a single Cl-for-O substitution in an amorphous oxide with cation composition In:Ga:Zn = 2:3:1 (host O site with Ga/Zn/In/In neighbours originally at 1.86/2.05/2.10/2.30 Å) was studied in r2SCAN (remark: a learned potential made the glass; not checked against measurements; one site in one model; the ion has left its site, so it's more like an interstitial near a neutral vacancy), where its trap depth Ec − Et (−/+) equals -0.48 eV.
Within LAK + Landauer transport, the (112)[1-10] symmetric tilt grain boundary in θ-CuAl2 (remark: the same calculation in r2SCAN missed its lab check on pure metals' clean boundaries; may include another fault beside the boundary; a lower structure may exist) is found to have an area-normalized resistance of 0.614 fΩ m², an average electron reflection coefficient of 37.4 % and a G/A (Landauer) of 0.6095 ×10¹⁵ S/m².
Within PBEsol ΔSCF on r2SCAN geometries, a C–H defect pair (C_Si–H_i) in β-Si3N4 (P6_3/m, #176) (charge -3, atom: Si with 4 N at 1.73 to 2.08 Å and 1 C at 2.00 Å, 2.0 Å from the defect) (remark: such values missed their lab check; the frozen core may make Si's shifts 10 to 20% too large) is found to have a Si 2p core-level shift (CLS) referenced to the ideal bulk crystal of -2.24 eV.
Slip by 1/6[11-2] on the (111) plane in Ge (Fd-3m, #227) (glide set, εzz = −3% with z normal to the slip plane, energies as enthalpies at the resulting constant σzz) was studied in HSE06 on r2SCAN geometries (remark: not checked against measurements), where its γus (normal relaxation only) equals 1885 mJ/m² and its GSFE at full slip (normal relaxation only) equals 81.8 mJ/m².